Relaxed structures from a DFT study of a neutral Pb atom on Ge's site in Cl-covered Ge(001)-2×1

They can include metastable forms and reference structures, such as a clean host or a free molecule. Learned potentials proposed many of the starting structures, and made any amorphous part.

A slab (Cl8Ge111H16Pb), relaxed in r2SCAN+rVV10 with the first 32 atoms held:
136
Lattice="11.3144 0 0 0 11.3144 0 0 0 35" pbc="T T F"
H 3.415 0.586 6
H 9.072 0.586 6
H 5.071 2.242 6
H 10.728 2.242 6
H 0.586 3.415 6
H 6.244 3.415 6
H 2.242 5.071 6
H 7.899 5.071 6
H 3.415 6.244 6
H 9.072 6.244 6
H 5.071 7.899 6
H 10.728 7.899 6
H 0.586 9.072 6
H 6.244 9.072 6
H 2.242 10.728 6
H 7.899 10.728 6
Ge 4.243 1.414 7
Ge 9.9 1.414 7
Ge 1.414 4.243 7
Ge 7.072 4.243 7
Ge 4.243 7.072 7
Ge 9.9 7.072 7
Ge 1.414 9.9 7
Ge 7.072 9.9 7
Ge 0 0 8.414
Ge 5.657 0 8.414
Ge 2.829 2.829 8.414
Ge 8.486 2.829 8.414
Ge 0 5.657 8.414
Ge 5.657 5.657 8.414
Ge 2.829 8.486 8.414
Ge 8.486 8.486 8.414
Ge 1.414 1.414 9.818
Ge 7.072 1.414 9.824
Ge 4.243 4.243 9.824
Ge 9.9 4.243 9.819
Ge 1.414 7.072 9.824
Ge 7.071 7.071 9.819
Ge 4.243 9.9 9.818
Ge 9.9 9.9 9.824
Ge 2.828 0 11.226
Ge 8.486 0 11.237
Ge 0 2.829 11.226
Ge 5.658 2.828 11.237
Ge 2.828 5.658 11.237
Ge 8.485 5.657 11.227
Ge 0 8.486 11.237
Ge 5.657 8.486 11.227
Ge 4.239 1.41 12.644
Ge 9.905 1.419 12.644
Ge 1.409 4.239 12.644
Ge 7.076 4.247 12.645
Ge 4.246 7.076 12.645
Ge 9.896 7.068 12.645
Ge 1.419 9.905 12.644
Ge 7.067 9.896 12.644
Ge 0.006 0.007 14.057
Ge 2.822 2.823 14.055
Ge 8.492 2.834 14.058
Ge 5.662 5.662 14.056
Ge 11.308 5.651 14.057
Ge 2.834 8.493 14.058
Ge 8.481 8.481 14.057
Ge 5.651 11.308 14.057
Ge 1.415 1.416 15.488
Ge 7.072 1.413 15.451
Ge 4.241 4.242 15.451
Ge 9.9 4.243 15.49
Ge 1.413 7.072 15.451
Ge 7.071 7.071 15.484
Ge 4.243 9.901 15.49
Ge 9.901 9.901 15.453
Ge 2.828 0.003 16.91
Ge 8.485 0 16.858
Ge 0.002 2.829 16.91
Ge 5.657 2.827 16.854
Ge 2.827 5.658 16.854
Ge 8.483 5.659 16.907
Ge 0 8.486 16.858
Ge 5.658 8.484 16.907
Ge 4.266 1.434 18.298
Ge 9.88 1.397 18.297
Ge 7.049 4.224 18.293
Ge 1.434 4.267 18.298
Ge 4.223 7.05 18.293
Ge 9.914 7.094 18.296
Ge 1.396 9.88 18.297
Ge 7.093 9.915 18.296
Ge 5.687 0.02 19.708
Ge 8.461 2.811 19.707
Ge 2.862 2.863 19.708
Ge 5.628 5.629 19.709
Ge 0.019 5.688 19.708
Ge 2.81 8.462 19.707
Ge 8.509 8.51 19.719
Ge 11.283 11.284 19.708
Ge 1.416 1.417 21.023
Ge 9.891 4.255 21.05
Ge 7.064 7.065 21.049
Ge 4.255 9.892 21.05
Ge 7.08 1.411 21.189
Ge 4.247 4.248 21.212
Ge 1.411 7.08 21.189
Ge 9.898 9.899 21.21
Ge 2.824 0 22.407
Ge -0.001 2.825 22.407
Ge 8.467 5.659 22.449
Ge 5.658 8.467 22.45
Ge 5.663 2.81 22.639
Ge 2.809 5.664 22.639
Ge 8.487 0.007 22.653
Ge 0.007 8.488 22.653
Ge 4.183 1.349 23.945
Ge 1.348 4.184 23.945
Ge 9.992 1.456 23.964
Ge 7.175 4.213 23.969
Ge 9.851 7.016 23.971
Ge 4.213 7.175 23.969
Ge 7.015 9.852 23.971
Ge 1.455 9.992 23.964
Ge 0.553 0.553 25.227
Ge 2.329 2.33 25.194
Ge 9.055 3.313 25.21
Ge 10.799 5.13 25.216
Ge 3.313 9.055 25.21
Ge 5.129 10.8 25.216
Ge 8.123 8.124 25.302
Pb 6.177 6.176 25.511
Cl 8.49 2.831 27.228
Cl 2.88 2.88 27.196
Cl 11.31 5.646 27.24
Cl 2.83 8.491 27.228
Cl 8.879 8.88 27.164
Cl 5.644 11.311 27.24
Cl 0.116 0.116 27.284
Cl 5.579 5.579 27.788

A slab (Cl8Ge111H16Pb), relaxed in r2SCAN+rVV10 with the first 32 atoms held:
136
Lattice="11.3144 0 0 0 11.3144 0 0 0 35" pbc="T T F"
H 3.415 0.586 6
H 9.072 0.586 6
H 5.071 2.242 6
H 10.728 2.242 6
H 0.586 3.415 6
H 6.244 3.415 6
H 2.242 5.071 6
H 7.899 5.071 6
H 3.415 6.244 6
H 9.072 6.244 6
H 5.071 7.899 6
H 10.728 7.899 6
H 0.586 9.072 6
H 6.244 9.072 6
H 2.242 10.728 6
H 7.899 10.728 6
Ge 4.243 1.414 7
Ge 9.9 1.414 7
Ge 1.414 4.243 7
Ge 7.072 4.243 7
Ge 4.243 7.072 7
Ge 9.9 7.072 7
Ge 1.414 9.9 7
Ge 7.072 9.9 7
Ge 0 0 8.414
Ge 5.657 0 8.414
Ge 2.829 2.829 8.414
Ge 8.486 2.829 8.414
Ge 0 5.657 8.414
Ge 5.657 5.657 8.414
Ge 2.829 8.486 8.414
Ge 8.486 8.486 8.414
Ge 1.414 1.415 9.818
Ge 7.072 1.414 9.824
Ge 4.242 4.243 9.824
Ge 9.9 4.243 9.818
Ge 1.414 7.072 9.824
Ge 7.071 7.072 9.818
Ge 4.243 9.9 9.818
Ge 9.9 9.901 9.824
Ge 2.828 0 11.225
Ge 8.486 0.001 11.238
Ge 0 2.829 11.227
Ge 5.656 2.828 11.236
Ge 2.829 5.658 11.238
Ge 8.486 5.658 11.226
Ge 0 8.486 11.237
Ge 5.657 8.486 11.227
Ge 4.237 1.409 12.642
Ge 9.905 1.42 12.646
Ge 1.41 4.239 12.645
Ge 7.075 4.247 12.641
Ge 4.248 7.077 12.646
Ge 9.896 7.068 12.644
Ge 1.419 9.905 12.643
Ge 7.067 9.896 12.645
Ge 0.007 0.006 14.057
Ge 2.822 2.821 14.056
Ge 8.49 2.837 14.056
Ge 5.665 5.662 14.056
Ge 11.309 5.652 14.057
Ge 2.834 8.494 14.057
Ge 8.48 8.481 14.057
Ge 5.649 11.309 14.056
Ge 7.069 1.415 15.448
Ge 4.243 4.241 15.448
Ge 1.414 1.414 15.489
Ge 9.897 4.246 15.488
Ge 1.414 7.074 15.452
Ge 7.074 7.07 15.488
Ge 4.242 9.901 15.49
Ge 9.901 9.901 15.451
Ge 2.829 0.001 16.913
Ge 8.482 0.001 16.851
Ge 5.659 2.831 16.854
Ge 11.307 2.827 16.905
Ge 2.828 5.655 16.851
Ge 8.492 5.665 16.916
Ge 0 8.487 16.86
Ge 5.654 8.48 16.905
Ge 4.266 1.439 18.297
Ge 9.871 1.394 18.294
Ge 7.054 4.227 18.293
Ge 1.423 4.268 18.285
Ge 4.222 7.044 18.294
Ge 9.927 7.099 18.313
Ge 1.393 9.88 18.301
Ge 7.095 9.911 18.285
Ge 5.691 0.016 19.694
Ge 8.464 2.814 19.71
Ge 2.843 2.864 19.693
Ge 5.642 5.636 19.711
Ge 0.034 5.684 19.723
Ge 2.801 8.449 19.707
Ge 8.511 8.522 19.723
Ge 11.276 11.288 19.707
Ge 1.401 1.422 21.024
Ge 4.249 9.889 21.025
Ge 9.893 4.259 21.057
Ge 7.086 7.066 21.057
Ge 7.083 1.401 21.181
Ge 4.228 4.256 21.181
Ge 1.423 7.073 21.225
Ge 9.901 9.91 21.224
Ge 0.008 2.844 22.424
Ge 5.671 8.495 22.425
Ge 2.784 11.271 22.378
Ge 8.468 5.641 22.46
Ge 5.553 2.726 22.567
Ge 8.5 0.036 22.673
Ge 2.863 5.672 22.674
Ge 11.301 8.473 22.673
Ge 4.122 1.295 23.906
Ge 10.015 1.479 23.998
Ge 1.383 4.191 23.956
Ge 9.825 6.998 23.974
Ge 4.306 7.188 23.999
Ge 7.019 9.87 23.957
Ge 1.464 9.951 23.955
Pb 7.016 4.189 24.253
Ge 0.563 0.505 25.221
Ge 2.319 2.304 25.198
Ge 3.333 9.051 25.222
Ge 5.132 10.807 25.198
Ge 10.877 5.18 25.251
Ge 8.007 8.05 25.252
Ge 9.227 3.296 25.43
Ge 6.123 6.4 25.431
Cl 5.674 0.099 27.191
Cl 2.924 2.849 27.191
Cl 0.177 5.796 27.218
Cl 8.623 8.663 27.22
Cl 0.089 11.293 27.25
Cl 2.806 8.578 27.251
Cl 8.938 2.758 27.491
Cl 5.585 6.113 27.493

A slab (Cl8Ge111H16Pb), relaxed in r2SCAN+rVV10 with the first 32 atoms held:
136
Lattice="11.3144 0 0 0 11.3144 0 0 0 35" pbc="T T F"
H 3.415 0.586 6
H 9.072 0.586 6
H 5.071 2.242 6
H 10.728 2.242 6
H 0.586 3.415 6
H 6.244 3.415 6
H 2.242 5.071 6
H 7.899 5.071 6
H 3.415 6.244 6
H 9.072 6.244 6
H 5.071 7.899 6
H 10.728 7.899 6
H 0.586 9.072 6
H 6.244 9.072 6
H 2.242 10.728 6
H 7.899 10.728 6
Ge 4.243 1.414 7
Ge 9.9 1.414 7
Ge 1.414 4.243 7
Ge 7.072 4.243 7
Ge 4.243 7.072 7
Ge 9.9 7.072 7
Ge 1.414 9.9 7
Ge 7.072 9.9 7
Ge 0 0 8.414
Ge 5.657 0 8.414
Ge 2.829 2.829 8.414
Ge 8.486 2.829 8.414
Ge 0 5.657 8.414
Ge 5.657 5.657 8.414
Ge 2.829 8.486 8.414
Ge 8.486 8.486 8.414
Ge 1.414 1.414 9.819
Ge 7.073 1.413 9.823
Ge 4.242 4.244 9.823
Ge 9.9 4.243 9.819
Ge 1.415 7.071 9.824
Ge 7.071 7.072 9.819
Ge 4.243 9.9 9.819
Ge 9.9 9.9 9.824
Ge 2.829 0 11.228
Ge 8.486 0 11.238
Ge 0 2.829 11.229
Ge 5.657 2.829 11.23
Ge 2.828 5.657 11.238
Ge 8.486 5.657 11.228
Ge 0 8.486 11.235
Ge 5.657 8.486 11.229
Ge 4.242 1.413 12.64
Ge 9.904 1.418 12.646
Ge 1.41 4.239 12.646
Ge 7.073 4.244 12.64
Ge 4.247 7.076 12.646
Ge 9.897 7.068 12.643
Ge 1.418 9.904 12.643
Ge 7.068 9.896 12.646
Ge 0.007 0.004 14.058
Ge 5.652 -0.001 14.055
Ge 2.828 2.823 14.055
Ge 8.487 2.834 14.055
Ge 5.663 5.658 14.055
Ge 11.308 5.654 14.058
Ge 2.832 8.492 14.058
Ge 8.482 8.479 14.058
Ge 1.422 1.412 15.482
Ge 7.073 1.413 15.456
Ge 4.241 4.244 15.456
Ge 9.892 4.245 15.482
Ge 1.413 7.073 15.457
Ge 7.074 7.064 15.482
Ge 4.241 9.908 15.482
Ge 9.902 9.899 15.457
Ge 0 2.829 16.886
Ge 5.657 2.829 16.859
Ge 2.826 5.659 16.864
Ge 8.487 5.659 16.916
Ge 0 8.486 16.867
Ge 5.657 8.486 16.886
Ge 2.827 11.313 16.916
Ge 8.488 11.312 16.864
Ge 4.263 1.435 18.301
Ge 9.902 1.395 18.285
Ge 7.051 4.222 18.301
Ge 1.413 4.262 18.285
Ge 4.224 7.073 18.285
Ge 9.921 7.092 18.312
Ge 1.394 9.879 18.312
Ge 7.091 9.898 18.285
Ge 8.487 2.803 19.692
Ge 2.827 2.854 19.692
Ge 0.027 5.683 19.728
Ge 5.632 5.659 19.692
Ge 2.803 8.459 19.728
Ge 8.512 8.512 19.728
Ge 5.683 11.313 19.692
Ge 11.288 11.289 19.728
Ge 7.155 1.331 21.124
Ge 1.417 1.413 21.064
Ge 9.897 4.244 21.064
Ge 4.16 4.326 21.124
Ge 7.073 7.069 21.064
Ge 4.241 9.903 21.064
Ge 1.406 7.079 21.232
Ge 9.908 9.892 21.232
Ge 0 2.829 22.443
Ge 5.657 8.486 22.443
Ge 8.507 5.679 22.461
Ge 2.807 11.293 22.461
Pb 5.658 2.828 22.735
Ge 2.821 5.666 22.669
Ge 0 8.486 22.675
Ge 8.494 11.306 22.669
Ge 9.942 1.494 23.987
Ge 1.373 4.163 23.987
Ge 9.857 7.029 23.996
Ge 4.323 7.113 23.987
Ge 1.457 9.943 23.996
Ge 6.992 9.859 23.987
Ge 4.071 1.242 24.133
Ge 7.244 4.415 24.133
Ge 0.455 0.486 25.254
Ge 2.217 2.271 25.31
Ge 9.098 3.387 25.311
Ge 10.86 5.172 25.254
Ge 6.216 6.27 25.31
Ge 8 8.031 25.254
Ge 3.314 8.941 25.254
Ge 5.099 10.702 25.311
Cl 2.713 2.814 27.33
Cl 8.603 2.844 27.331
Cl 0.085 5.731 27.258
Cl 5.673 5.775 27.331
Cl 2.755 8.403 27.259
Cl 8.56 8.569 27.259
Cl 5.642 11.198 27.331
Cl 11.231 11.241 27.259

A slab (Cl8Ge111H16Pb), relaxed in r2SCAN+rVV10 with the first 32 atoms held:
136
Lattice="11.3144 0 0 0 11.3144 0 0 0 35" pbc="T T F"
H 3.415 0.586 6
H 9.072 0.586 6
H 5.071 2.242 6
H 10.728 2.242 6
H 0.586 3.415 6
H 6.244 3.415 6
H 2.242 5.071 6
H 7.899 5.071 6
H 3.415 6.244 6
H 9.072 6.244 6
H 5.071 7.899 6
H 10.728 7.899 6
H 0.586 9.072 6
H 6.244 9.072 6
H 2.242 10.728 6
H 7.899 10.728 6
Ge 4.243 1.414 7
Ge 9.9 1.414 7
Ge 1.414 4.243 7
Ge 7.072 4.243 7
Ge 4.243 7.072 7
Ge 9.9 7.072 7
Ge 1.414 9.9 7
Ge 7.072 9.9 7
Ge 0 0 8.414
Ge 5.657 0 8.414
Ge 2.829 2.829 8.414
Ge 8.486 2.829 8.414
Ge 0 5.657 8.414
Ge 5.657 5.657 8.414
Ge 2.829 8.486 8.414
Ge 8.486 8.486 8.414
Ge 1.414 1.415 9.817
Ge 7.072 1.414 9.825
Ge 4.243 4.243 9.825
Ge 9.901 4.242 9.817
Ge 1.414 7.071 9.825
Ge 7.07 7.073 9.817
Ge 4.243 9.9 9.817
Ge 9.9 9.9 9.825
Ge 2.828 0 11.223
Ge 8.486 0 11.24
Ge 0.001 2.828 11.227
Ge 5.658 2.829 11.239
Ge 2.829 5.657 11.24
Ge 8.486 5.657 11.219
Ge -0.001 8.485 11.239
Ge 5.656 8.487 11.227
Ge 4.236 1.408 12.643
Ge 9.906 1.419 12.647
Ge 1.409 4.237 12.647
Ge 7.08 4.252 12.64
Ge 4.247 7.078 12.647
Ge 9.891 7.063 12.64
Ge 1.421 9.907 12.643
Ge 7.065 9.895 12.647
Ge 0.01 0.006 14.058
Ge 2.823 2.819 14.058
Ge 8.494 2.841 14.055
Ge 11.301 5.648 14.055
Ge 5.67 5.666 14.055
Ge 2.834 8.496 14.058
Ge 8.476 8.473 14.055
Ge 5.647 11.309 14.058
Ge 7.069 1.424 15.441
Ge 4.252 4.241 15.441
Ge 1.404 7.074 15.441
Ge 9.902 9.891 15.441
Ge 1.415 1.413 15.496
Ge 9.902 4.241 15.499
Ge 7.069 7.073 15.499
Ge 4.241 9.901 15.497
Ge 8.485 0 16.825
Ge 2.828 5.657 16.825
Ge 2.828 0 16.923
Ge 0.003 2.826 16.923
Ge 5.661 2.833 16.859
Ge 8.485 5.657 16.92
Ge 5.654 8.489 16.924
Ge 11.31 8.482 16.859
Ge 4.27 1.441 18.304
Ge 9.873 1.367 18.284
Ge 7.051 4.223 18.31
Ge 1.461 4.27 18.284
Ge 4.195 7.045 18.284
Ge 9.92 7.092 18.31
Ge 1.387 9.873 18.304
Ge 7.098 9.948 18.284
Ge 5.693 0.04 19.721
Ge 8.458 2.769 19.699
Ge 2.868 2.864 19.721
Ge 5.597 5.629 19.699
Ge 0.06 5.685 19.699
Ge 2.789 8.45 19.721
Ge 8.514 8.546 19.699
Ge 11.279 11.275 19.721
Ge 1.426 1.402 21.029
Ge 9.997 4.146 20.964
Ge 6.975 7.168 20.964
Ge 4.231 9.912 21.029
Ge 7.076 1.419 21.242
Ge 4.247 4.247 21.242
Ge 1.41 7.067 21.242
Ge 9.896 9.896 21.242
Ge 2.829 0 22.398
Ge 0.034 2.795 22.429
Ge 5.623 8.52 22.429
Pb 8.486 5.657 22.492
Ge 8.486 0 22.692
Ge 5.642 2.814 22.706
Ge 2.829 5.657 22.691
Ge 0.015 8.501 22.706
Ge 4.156 1.327 23.958
Ge 9.969 1.486 23.988
Ge 1.343 4.175 23.987
Ge 4.314 7.14 23.988
Ge 7.003 9.829 23.988
Ge 1.501 9.988 23.958
Ge 7.026 4.198 24.2
Ge 9.945 7.117 24.199
Ge 0.529 0.521 25.233
Ge 2.309 2.3 25.233
Ge 3.349 9.015 25.233
Ge 5.128 10.795 25.233
Ge 9.019 3.327 25.313
Ge 10.816 5.125 25.313
Ge 6.155 6.19 25.313
Ge 7.953 7.988 25.313
Cl 5.644 0.062 27.238
Cl 2.89 2.816 27.238
Cl 2.768 8.5 27.238
Cl 0.014 11.255 27.238
Cl 8.661 2.736 27.353
Cl 0.093 5.481 27.353
Cl 5.564 5.832 27.353
Cl 8.31 8.579 27.353

A slab (Cl8Ge111H16Pb), relaxed in r2SCAN+rVV10 with the first 32 atoms held:
136
Lattice="11.3144 0 0 0 11.3144 0 0 0 35" pbc="T T F"
H 3.415 0.586 6
H 9.072 0.586 6
H 5.071 2.242 6
H 10.728 2.242 6
H 0.586 3.415 6
H 6.244 3.415 6
H 2.242 5.071 6
H 7.899 5.071 6
H 3.415 6.244 6
H 9.072 6.244 6
H 5.071 7.899 6
H 10.728 7.899 6
H 0.586 9.072 6
H 6.244 9.072 6
H 2.242 10.728 6
H 7.899 10.728 6
Ge 4.243 1.414 7
Ge 9.9 1.414 7
Ge 1.414 4.243 7
Ge 7.072 4.243 7
Ge 4.243 7.072 7
Ge 9.9 7.072 7
Ge 1.414 9.9 7
Ge 7.072 9.9 7
Ge 0 0 8.414
Ge 5.657 0 8.414
Ge 2.829 2.829 8.414
Ge 8.486 2.829 8.414
Ge 0 5.657 8.414
Ge 5.657 5.657 8.414
Ge 2.829 8.486 8.414
Ge 8.486 8.486 8.414
Ge 1.414 1.414 9.819
Ge 7.072 1.414 9.825
Ge 4.243 4.243 9.819
Ge 9.9 4.243 9.82
Ge 1.415 7.071 9.825
Ge 7.072 7.072 9.819
Ge 4.243 9.9 9.82
Ge 9.9 9.9 9.823
Ge 2.828 0 11.229
Ge 8.487 -0.001 11.237
Ge 0 2.828 11.229
Ge 5.654 2.832 11.233
Ge 2.832 5.654 11.233
Ge 8.486 5.658 11.229
Ge 0 8.487 11.236
Ge 5.658 8.486 11.229
Ge 4.238 1.415 12.642
Ge 9.905 1.416 12.646
Ge 1.416 4.237 12.642
Ge 7.071 4.248 12.642
Ge 4.249 7.07 12.642
Ge 9.897 7.069 12.646
Ge 1.417 9.903 12.646
Ge 7.07 9.896 12.646
Ge 5.654 0.003 14.05
Ge 0.006 0.005 14.063
Ge 2.822 2.821 14.063
Ge 8.484 2.833 14.05
Ge 0.004 5.652 14.05
Ge 5.666 5.665 14.063
Ge 2.834 8.483 14.05
Ge 8.482 8.481 14.063
Ge 1.413 1.411 15.498
Ge 7.072 1.415 15.458
Ge 4.244 4.243 15.456
Ge 9.901 4.243 15.463
Ge 1.416 7.071 15.458
Ge 7.076 7.074 15.497
Ge 4.244 9.9 15.463
Ge 9.901 9.9 15.463
Ge 8.485 0.001 16.869
Ge 5.657 2.829 16.865
Ge 11.289 2.829 16.898
Ge 2.831 5.656 16.865
Ge 8.513 5.657 16.898
Ge 0.003 8.484 16.869
Ge 5.658 8.512 16.897
Ge 2.83 11.288 16.898
Ge 4.264 1.401 18.278
Ge 9.877 1.392 18.316
Ge 7.086 4.223 18.278
Ge 1.402 4.262 18.279
Ge 4.224 7.085 18.278
Ge 9.925 7.093 18.316
Ge 1.393 9.876 18.316
Ge 7.094 9.924 18.316
Ge 2.764 2.762 19.625
Ge 5.724 5.723 19.623
Ge 5.687 0.031 19.736
Ge 8.455 2.799 19.736
Ge 0.032 5.686 19.736
Ge 2.8 8.454 19.736
Ge 8.53 8.529 19.738
Ge 11.271 11.271 19.739
Ge 1.391 1.39 21.066
Ge 9.901 4.242 21.06
Ge 7.097 7.095 21.066
Ge 4.243 9.9 21.06
Ge 7.097 1.389 21.249
Ge 1.389 7.097 21.249
Ge 9.901 9.9 21.248
Pb 4.244 4.244 21.251
Ge 2.841 0.002 22.45
Ge 0.003 2.84 22.45
Ge 8.484 5.645 22.451
Ge 5.646 8.483 22.45
Ge 11.302 8.499 22.702
Ge 8.499 11.302 22.703
Ge 5.759 2.727 22.813
Ge 2.727 5.759 22.813
Ge 4.188 1.317 24.042
Ge 9.967 1.491 24.005
Ge 1.317 4.187 24.042
Ge 7.169 4.297 24.042
Ge 9.834 6.994 24.004
Ge 4.298 7.168 24.042
Ge 6.995 9.833 24.004
Ge 1.492 9.966 24.005
Ge 0.528 0.528 25.248
Ge 7.958 7.957 25.247
Ge 2.311 2.31 25.262
Ge 9.025 3.35 25.304
Ge 10.777 5.136 25.304
Ge 6.176 6.174 25.262
Ge 3.35 9.023 25.304
Ge 5.136 10.776 25.303
Cl 0 0 27.266
Cl 2.826 2.825 27.286
Cl 8.495 2.791 27.311
Cl 5.661 5.66 27.286
Cl 11.311 5.696 27.309
Cl 2.79 8.493 27.31
Cl 8.486 8.485 27.265
Cl 5.697 11.306 27.31

A slab (Cl8Ge111H16Pb), relaxed in r2SCAN+rVV10 with the first 32 atoms held:
136
Lattice="11.3144 0 0 0 11.3144 0 0 0 35" pbc="T T F"
H 3.415 0.586 6
H 9.072 0.586 6
H 5.071 2.242 6
H 10.728 2.242 6
H 0.586 3.415 6
H 6.244 3.415 6
H 2.242 5.071 6
H 7.899 5.071 6
H 3.415 6.244 6
H 9.072 6.244 6
H 5.071 7.899 6
H 10.728 7.899 6
H 0.586 9.072 6
H 6.244 9.072 6
H 2.242 10.728 6
H 7.899 10.728 6
Ge 4.243 1.414 7
Ge 9.9 1.414 7
Ge 1.414 4.243 7
Ge 7.072 4.243 7
Ge 4.243 7.072 7
Ge 9.9 7.072 7
Ge 1.414 9.9 7
Ge 7.072 9.9 7
Ge 0 0 8.414
Ge 5.657 0 8.414
Ge 2.829 2.829 8.414
Ge 8.486 2.829 8.414
Ge 0 5.657 8.414
Ge 5.657 5.657 8.414
Ge 2.829 8.486 8.414
Ge 8.486 8.486 8.414
Ge 1.415 1.414 9.817
Ge 7.072 1.414 9.826
Ge 4.243 4.242 9.826
Ge 9.9 4.243 9.818
Ge 1.415 7.071 9.826
Ge 7.072 7.071 9.813
Ge 4.243 9.9 9.818
Ge 9.901 9.9 9.826
Ge 2.828 0.001 11.225
Ge 8.487 0.001 11.241
Ge 0.001 2.828 11.225
Ge 5.657 2.828 11.241
Ge 2.828 5.656 11.241
Ge 8.483 5.66 11.221
Ge 0.001 8.487 11.241
Ge 5.66 8.483 11.221
Ge 4.236 1.407 12.647
Ge 9.909 1.421 12.647
Ge 1.408 4.235 12.647
Ge 7.077 4.253 12.642
Ge 4.254 7.076 12.642
Ge 9.89 7.067 12.642
Ge 1.422 9.907 12.647
Ge 7.068 9.889 12.641
Ge 0.01 0.009 14.063
Ge 2.821 2.82 14.063
Ge 8.496 2.846 14.052
Ge 11.297 5.648 14.052
Ge 5.664 5.663 14.062
Ge 2.847 8.495 14.052
Ge 8.481 8.48 14.062
Ge 5.649 11.296 14.051
Ge 7.072 1.413 15.421
Ge 1.415 7.071 15.421
Ge 1.415 1.414 15.504
Ge 4.242 4.241 15.456
Ge 9.898 4.245 15.504
Ge 7.073 7.071 15.497
Ge 4.247 9.897 15.503
Ge 9.903 9.902 15.456
Ge 8.485 0.023 16.838
Ge 5.66 2.804 16.838
Ge 2.805 5.659 16.838
Ge 0.025 8.484 16.838
Ge -0.001 2.83 16.928
Ge 8.482 5.662 16.929
Ge 5.663 8.481 16.929
Ge 2.832 11.312 16.928
Ge 4.27 1.436 18.312
Ge 9.874 1.393 18.312
Ge 7.043 4.188 18.284
Ge 1.437 4.269 18.313
Ge 4.189 7.043 18.284
Ge 9.956 7.1 18.284
Ge 1.394 9.874 18.312
Ge 7.101 9.955 18.284
Ge 5.515 5.515 19.64
Ge 8.629 8.628 19.641
Ge 5.691 0.031 19.734
Ge 2.848 2.847 19.73
Ge 8.452 2.798 19.734
Ge 0.031 5.691 19.734
Ge 2.798 8.452 19.734
Ge 11.296 11.296 19.73
Ge 1.415 1.414 21.051
Ge 9.929 4.214 21.057
Pb 7.073 7.07 21.062
Ge 4.216 9.928 21.057
Ge 7.072 1.414 21.242
Ge 1.415 7.072 21.242
Ge 4.212 4.212 21.253
Ge 9.932 9.932 21.253
Ge 2.814 0.014 22.436
Ge 0.015 2.813 22.436
Ge 8.596 5.547 22.56
Ge 5.549 8.594 22.559
Ge 8.48 0.006 22.704
Ge 5.664 2.822 22.703
Ge 2.823 5.663 22.703
Ge 0.007 8.48 22.703
Ge 4.175 1.339 23.996
Ge 9.969 1.488 23.996
Ge 1.34 4.174 23.996
Ge 1.489 9.969 23.996
Ge 7.147 4.264 24.06
Ge 9.879 6.996 24.059
Ge 4.265 7.146 24.059
Ge 6.996 9.878 24.059
Ge 0.524 0.523 25.244
Ge 2.305 2.305 25.244
Ge 6.181 6.181 25.246
Ge 7.963 7.962 25.246
Ge 9.025 3.329 25.316
Ge 10.816 5.12 25.316
Ge 3.329 9.023 25.316
Ge 5.12 10.814 25.316
Cl 5.573 0.078 27.337
Cl 8.573 2.749 27.337
Cl 2.837 2.836 27.258
Cl 0.083 5.574 27.336
Cl 5.68 5.679 27.278
Cl 8.466 8.464 27.278
Cl 2.749 8.568 27.336
Cl 11.306 11.305 27.258
